Calculations on the reaction Ru(C2H5)Cp(CO)2* → Ru(cyclo[CCHCHCHCH])(C2H5)(CO)2* + H* on Ru(10-15) precovered with 11.8 H per nm² (cell cross-section 1.69 nm^2) with optB88-vdW//rev-vdW-DF2 (remark: the same calculation in rev-vdW-DF2 missed its lab check on clean surfaces' barriers; only an estimate, as no saddle converged) yield a barrier height from the adsorbed reactant to the transition state of 0.66 eV and an apparent activation barrier, referenced to the gas-phase reactant of -1.23 eV.
With r²SCAN+rVV10, we obtain for a free-standing 6-cation-layer (100) slab of body-centred tetragonal P42/mnm GaN (Miller indices referred to a 5.5 × 5.5 × 3.2 Å cell, 2×1 surface cell, 4 H₂O adsorbed per 35 Å² cell on each surface) (remark: not checked against measurements; sensitive to the arrangement of H; the k-mesh can miss a band edge) a mean IE of the two faces of 4.52 eV, an E_vac − E_CBM averaged over both faces of 2.17 eV and a theoretical band-gap energy (counting any surface states) of 2.35 eV.
With TASK, we obtain for near-interface Zn_Hf in an a-HfO₂/a-In₃GaZn₂O₈ stack (site in the amorphous In₃GaZn₂O₈ film, 0.1 Å off interface 1, CN = 6 (O)) (remark: one site in one model; a metastable level in HSE06; the glass itself may hold the carrier; involves a charge at which the stack's own anions bond to each other; the same calculation in HSE06 missed its lab check) a (0/-1) charge transition level above the a-In₃GaZn₂O₈ VBM of 0.57 eV.
Calculations on zirconium-site gallium complexed with oxygen-site nitrogen in m-ZrO₂ (charge +2, on the O site with 3 Zr at 2.05 to 2.16 Å, atom: N with 2 O at 1.42 to 1.46 Å, 1 Ga at 1.91 Å and 1 Zr at 2.43 Å, part of the defect) with r2SCAN meta-GGA yield a ground-state partial charge on nitrogen from Bader analysis of -0.19 e.
Calculations on heavily I-doped In₂O₃ (Ia-3) with 1.04% substitution on the O sublattice (4.8×10²⁰ cm⁻³) (periodically doped with neutral impurities, r2SCAN cell parameters from before doping) with r2SCAN meta-GGA (remark: the same calculation in HSE06 missed its lab check) yield a relative SOC correction to m_opt for the undoped host with rigid bands at the same electron concentration n of 0.0 %.
Calculations on a hydroxyl's O at interstitial H (charge +1) in non-crystalline InGaZnO₄ with r²SCAN with half a core hole (remark: such values missed their lab check; a learned potential made the glass; some sites aren't minima in HSE06; some sites include a lasting rearrangement of the glass) yield a per-atom defect-induced shift of the O K-edge centroid, averaged over the 4 O sites coordinated by 2 In of 1.42 eV, a shift of the intensity-weighted mean energy of the oxygen K-edge absorption from the same atom's defect-free value, averaged across the 7 sites where the absorber is bound to 2 In and 1 Ga of 1.38 eV and a shift of the intensity-weighted mean energy of the oxygen K-edge absorption from the same atom's defect-free value, averaged across the 9 sites where the absorber is bound to 1 In and 1 Ga of 1.44 eV.
Calculations on a wurtzite-phase Al₀.₆₇Sc₀.₃₃N(0001) layer between two molybdenum (110) contacts held at the same potential (8 cation planes thick, ordered alloy with zigzag chains of the rarer cation, bcc Mo strained to fit the film, single domain, with 1/3 O added for each outermost cation at its top interface, polarized toward the top interface) with HSE06 band edges on the r²SCAN+rVV10 line-up (remark: this method missed its lab check; an interface reacted) yield an electron Schottky barrier height with polarization pointing away from the interface of 1.31 eV, an electron Schottky barrier height with polarization pointing toward the interface of 1.59 eV, a hole barrier height for polarization directed away from the interface of 2.91 eV and an EF − EV at the interface that the polarisation points towards of 2.63 eV.
Calculations on the band of the rock of CH2 bonded to C and Si (mixed with the rock of CH2 bonded to two C; one mode per cell) at the reacting site after the step N-H* + Si(nPr)(OMe)3 → N-Si(nPr)(OMe)2* + MeOH on β-Si3N4(0001) with 6.0 NH2 and 6.0 NH per nm² (1.5 nm² cell) with DFT (PBEsol) (remark: such values missed their lab check in r2SCAN+rVV10; the product may have lower forms) yield a band position (harmonic approximation) of 656 cm-1.
Calculations on the recoil ejection of F from the surface of initially clean Al(111) with 29.0 F atoms added per nm² (outermost F atom with 2 F-Al bonds to the surface, 10.41 eV recoil along the outward surface normal, 0.83 nm² cell, 0 K, single trajectory) with r²SCAN molecular dynamics (remark: the fragment may still share charge with the slab where its flight was stopped) yield a strongest attractive force pulling the fluorine atom back towards the surface of 4.28 eV/Å, a F height change z − z0 at the peak restoring force of 0.80 Å, an exit angle relative to the surface normal as the fluorine breaks free of 9 deg, a lateral translational energy of F upon detachment from the surface of 0.05 eV, a kinetic energy of the substrate when F clears the surface of 1.03 eV and a maximum atomic displacement in the slab as the F atom clears the surface of 0.69 Å.
With RPBE on r²SCAN geometries, we obtain for one impact of a neutral 25 eV Xe atom on Si(100)-(2×1):F with one F per dimer Si atom (normal incidence, b = 1.31 Å and 0.63 Å to Si atoms at 2.5 Å and 3.9 Å below the top respectively, Ts = 0 K, taken at maximum projectile force) (remark: not checked against measurements; one trajectory, not a mean) a potential energy change ΔE_pot from the resting slab and far-off projectile of 10.92 eV.
With rev-vdW-DF2, we obtain for an ordered monolayer of the sulfonic acid C6H6O3S (R-SO3H → RSO3* + ½ H2, R = phenyl) on bare Cu(100) (5.26 molecules per nm², 2 per cell) (remark: this kind of calculation missed its lab check; such changes were mostly too negative) a ΔΦ of -1.74 eV.
With DD-PBE0 on HSE06 geometries, we obtain for titanium-site yttrium in rutile (TiO₂) (charge 0, spin 1/2, about C1 symmetry, nucleus: O with 3 Ti at 1.94 to 2.00 Å, 2.76 Å from the atom with the most spin) a ¹⁷O isotropic hyperfine coupling constant of -4.38 MHz, an anisotropic ¹⁷O hyperfine coupling constant b (A∥ = a + 2b) of -4.46 MHz and a N↑ − N↓ in the atom's Voronoi cell of 0.025 electrons.
Calculations on decohesion between adjacent (111) planes in cubic CoAl (Pm3̄m) (cleaved between atomic layers 0.81 Å apart, one surface Al-terminated and the other Co-terminated) with r²SCAN+rVV10 on r²SCAN geometries (remark: not checked against measurements) yield a relaxed work of separation W_sep in the 1×1 surface cell (both surfaces combined) of 6.64 J m⁻².
With ωB97M-V/SMD//B3LYP-D4, we obtain for Si-Si scission by HF(aq) (Si model cluster: SiF₃-SiH(SiH₃)₂) (associative pathway, 3 additional explicit waters, etchant concentration 1 mol/L) (remark: this method missed its lab check; no saddle was found, so a constrained structure stands in for it) an electronic energy of the third transition state relative to the separated reactants (Si-O forms and 2 H transfers) of 35.1 kJ/mol.
Calculations on an O atom (bonded to 1 In, 2 Ga and 1 Zn; 3.62 Å from the defect) at interstitial H (charge +1; as a hydroxyl; nearest metals Zn at 2.4 Å, Zn at 2.4 Å, Zn at 2.5 Å, In at 2.8 Å and Ga at 2.8 Å) in In-Ga-Zn oxide (amorphous, 1:3:6 metal atomic ratio) with r2SCAN meta-GGA (remark: such values missed their lab check; a learned potential made the glass; includes a lasting rearrangement of the glass) yield a nuclear quadrupole coupling constant C_Q of ¹⁷O of 1.78 MHz and an EFG asymmetry parameter η of 0.80.
Calculations on the nearest metal to an H on metal at an O vacancy holding one H (charge -1; with two electrons trapped on metals) in In-Ga-Zn oxide (amorphous, 3:1:2 metal atomic ratio) with r2SCAN meta-GGA (remark: such values missed their lab check, which had only other elements; a learned potential made the glass; most sites may ionize in a larger cell; some sites aren't minima in HSE06; some sites include a lasting rearrangement of the glass; most sites are probably less stable than at charge +1) yield a mean magnitude of the ¹¹⁵In quadrupolar coupling constant C_Q over 7 sites where that atom is In of 235 MHz, a smallest absolute ¹¹⁵In quadrupole coupling constant C_Q among 7 sites where the atom is In of 132 MHz, an unsigned quadrupolar coupling C_Q of the ¹¹⁵In nucleus, greatest value among 7 sites where the species is In of 353 MHz, a 1σ width of the distribution of indium-115 quadrupolar coupling (C_Q) magnitudes over 7 In sites of 80 MHz, a ¹¹⁵In NQCC magnitude abs(C_Q), averaged over the 4 sites where it is bonded to 4 O and 1 H of 230 MHz and a ¹¹⁵In NQCC magnitude abs(C_Q), averaged over the 3 sites where it is bonded to 5 O and 1 H of 242 MHz.
Calculations on S on O's site next to Ti on Hf's site in monoclinic HfO2 (P21/c) (charge -1, spin 1/2, on the O site with 3 Hf at a mean 2.08 Å, about C1 symmetry, nucleus: O with 1 Ti at 1.91 Å and 2 Hf at 2.03 to 2.12 Å, 1.91 Å from the atom with the most spin) with PBEsol on HSE06 geometries yield a ¹⁷O isotropic hyperfine coupling constant of 4.41 MHz, an anisotropic ¹⁷O hyperfine coupling constant b (A∥ = a + 2b) of 0.52 MHz, an e²qQ/h for ¹⁷O of -0.75 MHz and a N↑ − N↓ in the atom's Voronoi cell of 0.000 electrons.
With r2SCAN meta-GGA, we obtain for lead-site iron in orthorhombic PbZrO₃ (Pbam) (Wyckoff site 4g, coordinated by 4 O atoms, average bond length 2.50 Å) a Q_Bader(Fe), q = +3 of 1.64 e, a Q_Bader(Fe), q = +2 of 1.70 e, a Q_Bader(Fe), q = +1 of 1.51 e, a Q_Bader(Fe), q = 0 of 1.32 e, a Q_Bader(Fe), q = -1 of 0.93 e and a Q_Bader(Fe), q = -2 of 0.57 e.
Calculations on SiH₄(ads) → SiH₃(ads) + H(ads) on CoSi₂(111) (Si termination, Co precoverage 5.4 nm⁻²) (cell cross-section 1.12 nm^2) with harmonic transition-state theory on optB88-vdW//rev-vdW-DF2 (remark: the same calculation in rev-vdW-DF2 missed its lab check on clean surfaces' barriers; no saddle was found on the path) yield a lg(k_rev/s⁻¹) at 300 °C, site-normalised, unit coverages of 7.3 and a log10 of the reactive sticking coefficient at 300 °C of 0.0.
Calculations on interfacial Ge in the Rh(111)/N-TiN(111) coincidence interface (N-terminated TiN) (one solute per 1.00 nm² of interface, lattice-matched at 16:13 surface cells with a 13.9° twist, mismatch strain of -0.4% and -0.4% taken up by TiN) with DFT (PBEsol) (remark: the same calculation in r2SCAN missed its lab check; an idealized interface, with no sites tried inside the TiN) yield an effect of solute on work of separation, per solute atom, Rice-Wang (positive = cohesion-enhancing, negative = embrittling), TiN-side fracture surface carrying the solute of -0.85 eV.
Calculations on a silicon-on-hafnium antisite defect complexed with a silicon-on-hafnium antisite defect in zircon-type HfSiO₄ (charge +1, spin 1/2, about C1 symmetry, nucleus: Si with 4 O at 1.61 to 1.70 Å, 1.7 Å from the atom with the most spin) with PBEsol on HSE06 geometries yield a N↑ − N↓ in the atom's Voronoi cell of -0.004 electrons.
Calculations on the gas-phase addition reaction Rh[MeC(NMe)2](CO)₂ + HBr → RhH[MeC(NMe)2]Br(CO)₂ (Me-amd: N,N'-dimethylacetamidinate) with PW6B95-D3(BJ)//ωB97X-D3(BJ) (remark: the same calculation in ωB97M-V missed its lab check on transition metals' reaction enthalpies; the path may end in a higher isomer of the product) yield a heat of reaction ΔH at 298 K of -36.8 kJ/mol.
With r2SCAN meta-GGA, we obtain for an O atom (bonded to 1 In, 1 Ga and 1 Zn; 3.13 Å from the defect) at an O vacancy (charge 0; the missing O was bonded to 1 In, 1 Ga and 2 Zn; nearest metals Ga at 1.6 Å, Zn at 1.7 Å, In at 2.1 Å, Zn at 2.6 Å and Ga at 3.3 Å) in In-Ga-Zn oxide (amorphous, 1:1:4 metal atomic ratio) (remark: not checked against measurements; a learned potential made the glass; with the core hole its sign may differ) an O 1s BE shift (initial state only) vs. mean O BE of the defect-free film of -0.02 eV and an O 1s binding energy shift without final-state effects, relative to the same atom in the absence of the defect of 0.11 eV.
Calculations on a Zr atom (in C4H13N2OZr; bonded to 2 N and O, and to 3 O of the surface) of the adsorbed product of the step O-Zr(NMe2)3* + H2O → O-Zr(NMe2)2(OH)* + HNMe2 (earlier: Zr(NMe2)4 binds at O-H and loses NMe2 as HNMe2) on hydroxylated hexagonal La2O3(0001), with 10.0 OH per nm² (coverage 0.83 per nm²) with HSE06 ΔSCF on r²SCAN+rVV10 geometries (remark: not checked against measurements; one of several forms of this termination; the surface is metastable, as it has a lower form; the product may have lower forms; a little less sure, as it converged slowly; less sure for a transition metal in a compound) yield a core-level Zr 3d5/2 binding-energy shift relative to Zr bonded to 4 N in gaseous Zr(NMe2)4 of -1.06 eV.